## rhombohedral Mn₃MoO₆ in R3̄
r2SCAN+U results
spin-spiral stabilization energy relative to the most stable collinear configuration: 0.0 meV per magnetic atom
spin-spiral rotation angle per unit length: 0 ° per nm
deviation from collinearity of the nearest mutually rotated spins in the spin spiral: 0.00 deg

## rhombohedral MnO₃S in R3̄
r2SCAN+U results
spin-spiral stabilization energy relative to the most stable collinear configuration: 0.0 meV per magnetic atom
deviation from collinearity of the nearest mutually rotated spins in the spin spiral: 0.00 deg
spin-spiral rotation angle per unit length: 0 ° per nm

## monoclinic Cd₄Mg₁₄Ni₃O₂₁ in C2/m
r2SCAN+U results
spin-spiral stabilization energy relative to the most stable collinear configuration: 1.0 meV per magnetic atom
spin-spiral rotation angle per unit length: 242 ° per nm
modulation period of the spiral spin structure: 15 Å
deviation from collinearity of the nearest mutually rotated spins in the spin spiral: 81 deg

## monoclinic F₆FeMo in P2/c
r2SCAN+U results
spin-spiral stabilization energy relative to the most stable collinear configuration: 1.9 meV per magnetic atom
spin-spiral rotation angle per unit length: 113 ° per nm
modulation period of the spiral spin structure: 32 Å
deviation from collinearity of the nearest mutually rotated spins in the spin spiral: 88 deg

## triclinic C₁₄Ca₅Fe₄MgO₄₀ in P1̄
r2SCAN+U results
spin-spiral stabilization energy relative to the most stable collinear configuration: 1.3 meV per magnetic atom
modulation period of the spiral spin structure: 15 Å
spin-spiral rotation angle per unit length: 242 ° per nm

## LiCaFeN2 in P3m1
r²SCAN results
spin-spiral stabilization energy relative to the most stable collinear configuration: 22.4 meV per magnetic atom
spin-spiral rotation angle per unit length: 774 ° per nm
modulation period of the spiral spin structure: 5 Å
deviation from collinearity of the nearest mutually rotated spins in the spin spiral: 60 deg

## kagome-staircase Ni₃O₈V₂
r2SCAN+U results
spin-spiral stabilization energy relative to the most stable collinear configuration: 0.0 meV per magnetic atom
deviation from collinearity of the nearest mutually rotated spins in the spin spiral: 0.00 deg
spin-spiral rotation angle per unit length: 0 ° per nm

## monoclinic AlCrCuO₄ in C2/c
r2SCAN+U results
spin-spiral stabilization energy relative to the most stable collinear configuration: 0.0 meV per magnetic atom
spin-spiral rotation angle per unit length: 0 ° per nm
deviation from collinearity of the nearest mutually rotated spins in the spin spiral: 0.00 deg
relative reduction in the energy cost of a spin twist due to competing magnetic couplings: 60 %

## Co7Pt in Fm-3m
r²SCAN results
spin-spiral stabilization energy relative to the most stable collinear configuration: 0.0 meV per magnetic atom
relative reduction in the energy cost of a spin twist due to competing magnetic couplings: 10 %
deviation from collinearity of the nearest mutually rotated spins in the spin spiral: 0.00 deg
spin-spiral rotation angle per unit length: 0 ° per nm

## tetragonal Ga₂Mn in P4/mmm
r²SCAN results
spin-spiral stabilization energy relative to the most stable collinear configuration: 0.0 meV per magnetic atom
spin-spiral rotation angle per unit length: 0 ° per nm
deviation from collinearity of the nearest mutually rotated spins in the spin spiral: 0.00 deg

## Sr2CuO3 in Immm
r2SCAN+U results
spin-spiral stabilization energy relative to the most stable collinear configuration: 0.0 meV per magnetic atom
relative reduction in the energy cost of a spin twist due to competing magnetic couplings: 30 %
deviation from collinearity of the nearest mutually rotated spins in the spin spiral: 0.00 deg
spin-spiral rotation angle per unit length: 0 ° per nm

## monoclinic AgO₇P₂V in P2₁/c
r2SCAN+U results
spin-spiral stabilization energy relative to the most stable collinear configuration: 0.0 meV per magnetic atom
relative reduction in the energy cost of a spin twist due to competing magnetic couplings: 0.00 %
deviation from collinearity of the nearest mutually rotated spins in the spin spiral: 0.00 deg
spin-spiral rotation angle per unit length: 0 ° per nm

## trigonal Cd₂NiO₃ in P3̄m1
r2SCAN+U results
spin-spiral stabilization energy relative to the most stable collinear configuration: 0.6 meV per magnetic atom
spin-spiral rotation angle per unit length: 288 ° per nm
modulation period of the spiral spin structure: 13 Å
deviation from collinearity of the nearest mutually rotated spins in the spin spiral: 88 deg

## trigonal Ir₂LaO₆ in P3̄1m
r²SCAN results
spin-spiral stabilization energy relative to the most stable collinear configuration: 0.0 meV per magnetic atom
relative reduction in the energy cost of a spin twist due to competing magnetic couplings: 0.00 %
deviation from collinearity of the nearest mutually rotated spins in the spin spiral: 0.00 deg
spin-spiral rotation angle per unit length: 0 ° per nm

## hexagonal FeInO₃
r2SCAN+U results
spin-spiral stabilization energy relative to the most stable collinear configuration: 12.1 meV per magnetic atom
spin-spiral rotation angle per unit length: 718 ° per nm
modulation period of the spiral spin structure: 5 Å
deviation from collinearity of the nearest mutually rotated spins in the spin spiral: 60 deg

## monoclinic Fe₂O₇Ti₂ in C2/m
r2SCAN+U results
spin-spiral stabilization energy relative to the most stable collinear configuration: 1.7 meV per magnetic atom
spin-spiral rotation angle per unit length: 406 ° per nm
modulation period of the spiral spin structure: 9 Å
deviation from collinearity of the nearest mutually rotated spins in the spin spiral: 59 deg